* ordered SrAg₂Te₁.₅S₀.₅ (space group Amm2): LDA (remark: doubtful: it includes the strain energy of another functional's geometry) formation energy -0.70 eV/atom
* NbTi2C3 (space group P-3m1), (10-10) surface, 8.0 Å film: HSE12 computed band gap 0.00 eV
* Cu₂Al, thin (001)-oriented layer, thickness: approx. 11 Å: r²SCAN (remark: doubtful) work function 4.52 eV
* CuInS2 (space group Pna21), (010) surface, 7.7 Å film: PET-OMat-S (machine-learned potential) surface energy 0.38 J/m2
* Ti2VMo2 (space group R-3m), (0001) surface, 4.5 Å film: HSE06 density of states within about 0.2 eV of the Fermi level 0.712 states/eV per atom
* Zr₃Zn₄Se (space group I4/mcm), Fe-on-Zn substitution (FeZn), 1 out of 16: PET-OMat-S (machine-learned potential) substitution energy 0.85 eV
* zircon-type LuVO4 (space group I41/amd), Ta substituting for Lu, 1 in 6: MS0 (remark: doubtful: it includes the strain energy of another functional's geometry) substitution energy 4.15 eV
* CrSi (space group P4/nmm), neutral Si vacancy (VSi), 32-site supercell: r²SCAN mean outward shift of the defect site's first shell of neighbours -0.025 Å, largest shift of a host atom 0.181 Å
* fcc Zr(110) surface, 14.2 Å thick layer: r²SCAN+rVV10 work function 3.28 eV; vs measured: Zr (P63/mmc): work function = 4.1 eV (thermionic emission)
* BeCu2I4 (space group I-42m), neutral I interstitial, 35-atom cell: WC net spin moment of the cell 0.992 μB, largest spin moment on one atom 0.171 μB
* Bi3GaO6 (space group P21/c), (001) surface, 16.2 Å film: TASK (remark: doubtful: the cells may differ in a second way, such as a distortion that only some of them made, so their differences needn't come from the stated change) ionization energy 4.90 eV
* RhBi2 (space group P21/c), (010) surface, 13.6 Å film: r²SCAN work function 4.29 eV
* Fr₄RbBr₅(010) surface (space group Immm), 7.3 Å thick layer: PBEsol surface energy 0.08 J/m2
* ZnSiO₃ ilmenite: LDA computed widest gap near the Fermi level 3.929 eV, computed gap between filled and empty levels 3.929 eV
* Ta₂RuCoSi₂ (space group R3̄m): PET-OMat-S (machine-learned potential) shear modulus (Hill average) 67.09 GPa, Young's modulus (Hill average) 179.3 GPa, elastic constant C11 247.7 GPa, elastic constant C12 160.8 GPa, elastic constant C13 133.8 GPa, elastic constant C33 295.7 GPa
* MgVO3 (space group Cmcm), Ni substituting for V, 16.7% Ni: r²SCAN net spin moment of the cell 7 μB
* ordered In₀.₅Al₀.₅Sb(112̄0) surface (space group R3m), 4.5 Å thick layer: r²SCAN ionization energy 5.21 eV
* CaZnAsCl (space group R-3m), sheet, 2 layers: HSEsol computed smallest direct gap 1.717 eV, hole mass (harmonic mean over directions) 0.220 m_e
* IrSnS₄ (space group C2/m), two-dimensional (2D) nanosheet, 2L: HSE06+D3(BJ) work function 6.78 eV
* TlGaF₆ (space group R3̄), Al-on-Ga substitution (AlGa), 1 out of 4: r²SCAN lattice constant a 5.094 Å, lattice constant c 14.06 Å, mean distance from the doped site to its 6 nearest neighbours 1.813 Å, change in volume per atom -1.145 %
* TaNiSi(101̄1) surface (space group R3̄m), 9.9 Å thick layer: PBEsol computed band gap 0.00 eV
* ZrSn4S2Se8 (space group Cm): HSE06+D3(BJ) (remark: doubtful: it includes the strain energy of another functional's geometry) formation energy -0.66 eV/atom
* Y₄Al₃FeI₄ (space group Cm): rev-vdW-DF2 volume 28.9 Å³/atom
* SnSi5C6 (space group Pmm2), neutral Sn vacancy, 48-atom cell, from the pure elements: PBEsol formation energy 4.70 eV
* CuPtSb(110) surface (space group F4̄3m), 12.9 Å thick layer: BLYP (remark: doubtful: it includes the strain energy of another functional's geometry) surface energy 0.47 J/m2
* Ti₂NbMo₅ (space group I4/mmm), neutral Mo-on-Nb antisite defect (MoNb), pure-element reservoirs, 32-atom supercell: PET-OMat-S (machine-learned potential) formation energy -0.16 eV
* LaPt₄Ge₁₂ (space group Im3̄), neutral Ge self-interstitial (Geᵢ), 34-site supercell: PBEsol density of states within about 0.4 eV of the Fermi level 0.358 states/eV per atom
* GeSi₈C₃ (space group Pmm2), neutral Si vacancy (VSi) (site 1 of 5), 24-site supercell: r²SCAN density of states within about 0.4 eV of the Fermi level 0.181 states/eV per atom
* ordered CaSe₀.₅Te₀.₅ (space group P4/mmm), neutral Se-on-Te antisite defect (SeTe), 32-site supercell: HSE06 computed widest gap near the Fermi level 2.669 eV, computed gap between filled and empty levels 2.669 eV
* MnPdP(100) surface (space group P4/nmm), 7.3 Å thick layer: r²SCAN (remark: doubtful) density of states within about 0.2 eV of the Fermi level 0.433 states/eV per atom
* Fr₂ScAgCl₆ (space group Fm3̄m): TPSS formation energy -1.80 eV/atom
* CaB₂SiO₆ (space group R3̄), Ga-on-B substitution (GaB), 25% Ga substitution: r²SCAN lattice constant a 4.730 Å, lattice constant c 15.53 Å, mean distance from the doped site to its 3 nearest neighbours 1.817 Å, change in volume per atom 6.071 %